First-principles data

Calculations on the (112) surface of BiAsO4 in I41/a with r2SCAN meta-GGA yield a γ_surf of 0.71 J m⁻².

With r2SCAN+rVV10, we obtain for Y5SiS4 in I4/m a density of 4.58 g/cm^3, an E_compound − E_competing phases of 0 meV atom⁻¹, an atomization energy per atom of 5.97 eV atom⁻¹ and a DOS(E_F) of 0.33 per eV per atom.

With r2SCAN meta-GGA, we obtain for the mercury beryllium selenide Hg4BeSe5 in I-4 a cell volume per atom of 26.4 A^3/atom.

With r2SCAN meta-GGA, we obtain for the gadolinium manganese oxide GdMnO4 in I4_1/amd a modulus of rigidity of 47 GPa and an E of 125 GPa.

With r2SCAN+rVV10, we obtain for HgCdTeS in R3m a degree of elongation of the equilibrium particle shape of 1.11, a flatness of the equilibrium crystal habit of 1, a fraction of the Wulff shape covered by the predominant {hkl} family of 54 %, an area-averaged γ of the equilibrium crystal shape (ECS) of 0.29 J m⁻², an energy of formation of a 5 nm nanocrystal of -0.316 eV atom⁻¹ and an equilibrium morphology sphericity of 0.90.

Calculations on the rubidium lithium gallium fluoride Rb2LiGaF6 in Fm-3m with HSE06 hybrid DFT yield a computed VBM–CBM gap of 8.85 eV.

Calculations on cubic barium tin oxide in Pm-3m with an optimally tuned hybrid (PBE-based, with a spin-orbit correction) yield a computed difference between the minimum direct gap and the fundamental gap with the optimally tuned hybrid functional of 0.38 eV.

With r2SCAN meta-GGA, we obtain for the tantalum carbide Ta4C5 in I4/m a formation enthalpy of -0.23 eV atom⁻¹.

Calculations on Cu2NiO3 in Pmmn with r2SCAN, with faces that a learned potential relaxed and DFT didn't yield an energy of formation of a 5 nm nanocrystal based on surface slabs optimised with an ML potential instead of DFT of -0.759 eV atom⁻¹.

Measurements on KTaO3 (perovskite, Pm-3m) find a density of 6.97 g/cm³. Calculations on potassium tantalum oxide in Pnma with r2SCAN meta-GGA yield a density of 5.87 g/cm^3, an E_compound − E_competing phases of 281 meV atom⁻¹ and an atomization energy per atom of 6.11 eV atom⁻¹.

In the lab, Bi12SiO20 (I23) shows a shear modulus of 33 GPa and a Young's modulus of 84 GPa. With r2SCAN meta-GGA, we obtain for bismuth silicon oxide in I23 a modulus of rigidity of 31 GPa and an E of 80 GPa.

Calculations on CuZnGaSe3 in C222 with r2SCAN meta-GGA yield a cell volume per atom of 22.1 A^3/atom.

With the study of a defect (r2SCAN, against HSE06's band edges, with one trapped carrier's self-interaction removed), we obtain for Pd on Ga's site in β-Ga2Se3 in Cc an E_f(defect) at E_F = (E_V + E_C)/2 for the most favorable chemical potentials of 1.40 eV and a ΔH_f of the defect at E_F = E_VBM + E_g/2 on its energetically preferred site, in its most favorable growth limit of 1.40 eV.

Calculations on YMnAl intermetallic in Imma with r2SCAN meta-GGA yield a cell volume per atom of 20.1 A^3/atom.

Calculations on ε-dititanium nitride(211) surface in P4_2/mnm with r2SCAN meta-GGA yield a work function of 3.36 eV.

With a search for surface states (r2SCAN), we obtain for OsSbTe in P21/c (remark: may differ on a face or cut of like energy) a computed energy depth to which empty surface states extend into the bandgap of 0.43 eV, a computed extension of filled surface states into the gap from the valence band edge of 0.30 eV and a computed combined extension of occupied and unoccupied surface states into the gap of 0.73 eV.

Calculations on the (001) surface plane of MgNiIn intermetallic in Fddd (no spin) with DFT (PBEsol) yield a work function of 3.60 eV.

With r2SCAN meta-GGA, we obtain for the tantalum molybdenum nitride TaMoN in P4/nmm a surface energy of the most stable facet and termination of 1.43 J m⁻² and a work function ϕ of the energetically favoured termination of the easiest-to-form crystal face of 2.68 eV.

With HSE06 hybrid DFT, we obtain for ScAl16Sb15O48 in R3 a computed VBM–CBM gap of 3.66 eV.

With r2SCANh, we obtain for Bi24Ga7BO48 in Cm a computed VBM–CBM gap of 3.52 eV.

With r2SCAN+rVV10, against HSE06's band edges, we obtain for the H interstitial (H_i) in sodium silver chloride Na4AgCl5 in Immm a deepest defect transition level, from the nearer of the VBM and CBM of 2.09 eV, a donor ionization energy of 2.09 eV, an acceptor level position above E_v of 2.19 eV and a formation energy of interstitial H⁺ with the Fermi level at the valence band maximum of 0.43 eV.

With r2SCAN meta-GGA, we obtain for Ho4Mg3Ni2 in P2/m (remark: 4f moments left out) a net magnetic moment μ of 0.00 μB/atom.

With r2SCAN meta-GGA, we obtain for NbPd2 intermetallic in Immm a modulus of rigidity of 80 GPa and an E of 214 GPa.

Calculations on Al3GeCN3 in Pm with HSE06 hybrid DFT yield a computed min. direct gap of 4.72 eV, a density of 3.97 g/cm^3 and an E_compound − E_competing phases of 217 meV atom⁻¹.

Calculations on CuAl3As2Se2 in P-4m2 with r2SCAN+rVV10 yield a net magnetic moment μ of 0.00 μB/atom.

Calculations on the (10-3) surface plane of lanthanum gold nitride La6Au2N in P2_1/c with r2SCAN meta-GGA yield a work function of 2.82 eV.

Calculations on inverse spinel magnesium indate in Imma with G0W0 from r2SCAN, before the exciton yield a computed E_g (G0W0, no excitonic correction) of 3.52 eV.

With r2SCAN meta-GGA, we obtain for the thallium neptunium fluoride Tl2NpF6 in Cmcm a formation enthalpy of -3.11 eV atom⁻¹.

Calculations on the niobium selenide NbSe5 in P-1 (no spin) with r2SCAN+rVV10 yield a formation enthalpy of -0.48 eV atom⁻¹.

With r2SCAN+rVV10, we obtain for the thallium lanthanum silver telluride Tl2LaAg2Te4 in C2/m a cell volume per atom of 31.1 A^3/atom.

With r2SCAN meta-GGA, we obtain for Cu4Ag in P4/nmm a net magnetic moment μ of 0.00 μB/atom.

With r2SCAN meta-GGA, we obtain for Ag6ZnSn intermetallic in Amm2 a modulus of rigidity of 21 GPa and an E of 59 GPa.